Computed values

1. tetragonal Sr2HfTiO6 (space group I4/m), +2.4% biaxial strain in the (110) plane: PET-MAD-S 1.6 (machine-learned potential) strain energy 16.38 meV atom⁻¹, mean biaxial stress (tension positive) 8.201 GPa
2. cubic Au4NBr (space group P-43m): r2SCAN+rVV10 (remark: without LO-TO splitting) highest-frequency Γ mode without LO–TO splitting 660 1/cm
3. MgVAsO6 (space group Cm): HSE06 computed min. direct gap 3.896 eV
4. Nb2AsP (space group Imm2), +1% biaxial strain in the (001) plane, other dimensions held: PET-MAD-S 1.6 (machine-learned potential) strain energy 4.150 meV atom⁻¹, mean biaxial stress (tension positive) 3.891 GPa
5. monoclinic NbMoN2 (space group Cm), -1% biaxial strain in the (001) plane: revPBE electronic DOS in a window of about ±0.4 eV centered on the Fermi energy 0.375 states/eV per atom
6. fluorite cadmium difluoride (space group Fm-3m), -4.5% uniaxial strain along [110]: PBEsol lowest ω_opt(Γ) (< 0 if imaginary) 190.6 1/cm, relative permittivity ε_r (electronic contribution, averaged over directions) 2.865, orientationally averaged refractive index in the long-wavelength limit 1.693; vs experiment: unstrained CdF2 (C1 (fluorite), Fm-3m): refractive index 1.56 (at 589 nm); unstrained CdF2 (fluorite, Fm-3m): electronic permittivity 2.4
7. Bi3TiAl2O9 (space group P4/mmm): PBEsol enthalpy of formation -2.1 eV per atom
8. hexagonal WSSe (space group P-6m2): r2SCAN+rVV10 volume per atom 19 A^3/atom
9. rhombohedral zinc tin trioxide (space group R3c): PBE volume per atom 12 A^3/atom
10. Cu5NiSn2 (space group Pm), +1.6% uniaxial strain along [001]: LAK electronic DOS in a window of about ±0.2 eV centered on the Fermi energy 0.335 states/eV per atom
11. tetragonal Zr2CS2 (space group I4/mmm): PBE+D3(BJ) single-crystal elastic constant C44 8.96 GPa
12. monoclinic FeNiB2 (space group P21/m): PBEsol volume per atom 8 A^3/atom
13. monoclinic HfVN2F2 (space group Pm): RPBE electronic DOS in a window of about ±0.2 eV centered on the Fermi energy 0.386 states/eV per atom, spin polarization near E_F 100 %, largest local spin magnetic moment μ_spin 1.054 Bohr magnetons
14. W3Se5Te, free-standing 2D crystal: r2SCAN (remark: doubtful) CBM depth below vacuum 3.5 eV
15. monoclinic MgCd2SeTe2 (space group Cm), -1.5% uniaxial strain along [010]: PBEsol volume per atom 32 A^3/atom
16. CuTe2I (space group P21/c): LDA average electron effective mass 0.46 mₑ